{"formula": "BaSr2SnO", "sg": "P4/mmm", "xc": "MS1", "ΔH_f [eV atom⁻¹]": -1.52}
{"formula": "LiRa2ReO6", "sg": "Fm-3m", "xc": "r2SCAN", "ΔH_f [eV atom⁻¹]": -2.50}
{"formula": "NaSb3O4Br2", "sg": "Amm2", "xc": "MACE-MPA-0 (machine-learned potential)", "ΔH_f [eV atom⁻¹]": -1.46}
{"formula": "Sb2InSn", "sg": "P4/mmm", "xc": "HSE06", "ΔH_f [eV atom⁻¹]": 0.02}